DFT results

crystal; space group; system; method; remark; result; expt.
rhombohedral InGaY2N4; R3m, no. 160; +3.6% axial strain along [11-20] at fixed cross-section; PBEsol; without LO-TO splitting; highest optical phonon frequency at Γ 623 cm⁻¹; -
WNi2Al3; P4/mmm; -; PET-OMat-S (machine-learned potential); -; min. optical phonon freq. at Γ (imag. as negative) 93.55 cm⁻¹; -
tetragonal VIr2Rh; P4/mmm, no. 123; -; r2SCAN+rVV10; doubtful: it includes the strain energy of another functional's geometry; VIr3–VRh3 mixing energy (Pm-3m endmembers as reference) -8.797 meV atom⁻¹; -
trigonal MgBe2F6; P-31m, no. 162; -; rMS-RPBEl; doubtful; harmonic mean of the directional hole effective masses 6.766 mₑ; -
monoclinic SrPtAs2O8; C2/m, no. 12; at the lattice parameters of BaPtAs2O8; r2SCAN; without LO-TO splitting; highest optical phonon frequency at Γ 908 cm⁻¹; -
monoclinic LiLu2TaO6; P2_1/c, no. 14; -; LDA; doubtful; harmonic mean of the directional hole effective masses 2.785 mₑ; -
chalcopyrite ZnGeAs2; -; (001) plane strained biaxially by +3.6%; LDA; -; "E(ε) − E(0) 17.46 meV atom⁻¹; average in-plane normal stress (+ tensile, − compressive) 3.328 GPa"; -
tetragonal Ti2AgH2; I4/mmm, no. 139; at the lattice parameters of Ti2FeH2; SevenNet-l3i5 (machine-learned potential); without LO-TO splitting; highest optical phonon frequency at Γ 1643 cm⁻¹; -
cubic Ti6ZnSi; Pm-3, no. 200; -; PBEsol; -; "Poisson's ratio (Voigt–Reuss–Hill average) 0.273; longitudinal wave velocity of the polycrystalline aggregate 6.582 km/s; polycrystalline shear wave velocity 3.675 km/s; θD from the mean sound velocity 490.8 K"; -
In2PbBr2I2; C2/m; +2.4% biaxial strain in the (100) plane, other dimensions held; r2SCAN; -; "E(ε) − E(0) 4.393 meV atom⁻¹; average in-plane normal stress (+ tensile, − compressive) 0.700 GPa"; -
monoclinic Sr2Ag4Ga2SnSi; C2, no. 5; -; PBEsol; doubtful: it relaxed to a cell whose proportions differ from the given one's by over 8%; E_form -0.31 eV per atom; -
CsLaO2; R-3m; -; PBEsol; -; "harmonic mean of the directional hole effective masses 1.059 mₑ; shear modulus (VRH average) 34.16 GPa; polycrystalline Young's modulus (Hill) 88.54 GPa; elastic modulus C11 152.8 GPa; elastic modulus C12 55.87 GPa"; -
tetragonal PbMg4SeTe4; I4/mmm, no. 139; P = 6 GPa; PBEsol; without LO-TO splitting; highest optical phonon frequency at Γ 255 cm⁻¹; -
cubic TaRhCoCu; F-43m, no. 216; -; HSE06; -; "N(E) within ~0.2 eV of EF 0.150 states/eV per atom; mean Fermi velocity ⟨vF⟩ 5.086 10⁵ m/s; shear modulus (VRH average) 78.18 GPa; polycrystalline Young's modulus (Hill) 211.7 GPa; elastic modulus C11 291.0 GPa; elastic modulus C12 216.1 GPa"; -
cubic Mg4SSe3; Pm-3m, no. 221; P = 12 GPa; HSE06; -; calculated band-gap energy 3.06 eV; -
tetragonal WMo3; P4/nmm, no. 129; -; r2SCAN; -; V/N 15.7 Å³ per atom; -
K4Na2AsP; P-6m2; -; LDA; -; effective mass of electrons 0.13 mₑ; -
hexagonal RuAg3; P-6m2, no. 187; -; r2SCAN+SOC; doubtful; magnetic moment 0.33 μ_B/atom; -
orthorhombic Nb6Mo2WPt3; Immm, no. 71; -; PBEsol; -; E_form -0.20 eV per atom; -
tetragonal Ca2LaLu; P4mm, no. 99; -; HSE06; -; "elastic modulus C44 16.33 GPa; Poisson's ratio (Voigt–Reuss–Hill average) 0.270; longitudinal wave velocity of the polycrystalline aggregate 3.059 km/s; polycrystalline shear wave velocity 1.716 km/s; θD from the mean sound velocity 167.4 K"; -
lithium niobite (LiNbO2); -; (10-10) plane strained biaxially by +1%; PET-OMat-S+D3(BJ) (machine-learned potential); without LO-TO splitting; highest optical phonon frequency at Γ 692 cm⁻¹; -
tetragonal LaTi2PdIr; I4mm, no. 107; -; LDA; -; V/N 19.4 Å³ per atom; -
LuGa2N3; Imm2; -; AM05; -; calculated band-gap energy 1.77 eV; -
tetragonal LaAuZn2Sn; I4mm, no. 107; -; AM05; -; E_form -0.53 eV per atom; -
orthorhombic CsMgCuSe2; Cmme, no. 67; -; PBEsol; -; V/N 27.7 Å³ per atom; -
tetragonal CoNi3; I4/mmm, no. 139; -; GAM; -; "N(E) within ~0.2 eV of EF 1.462 states/eV per atom; mean Fermi velocity ⟨vF⟩ 2.310 10⁵ m/s; spin polarization near EF -80.06 %; highest spin magnetic moment among all atomic sites 1.958 μ_B"; CoNi3 (Fm-3m): ordered moment = 1.9 μB (for Co, neutron diffraction)
tetragonal NbZn2Mg; P4/mmm, no. 123; -; rMS-RPBEl; -; E_form -0.05 eV per atom; -
orthorhombic Ga2Al3P3Bi2; Imm2, no. 44; -; PET-OMAD-S (machine-learned potential); -; E_form -0.18 eV per atom; -
orthorhombic Ga3AlAs2Bi2; Cmm2, no. 35; -; r2SCAN; -; E_form -0.19 eV per atom; -
cubic ZnNi2Ga; Fm-3m, no. 225; -; HSE06; -; min. optical phonon freq. at Γ (imag. as negative) 162.4 cm⁻¹; -
triclinic AgAuBr2Cl2; P-1, no. 2; (001) plane strained biaxially by -4.5%; PET-MAD-S 1.6+D3(BJ) (machine-learned potential); -; V/N 24.9 Å³ per atom; -
rhombohedral KO3At; R3c, no. 161; -; optB88-vdW; -; calculated band-gap energy 1.93 eV; -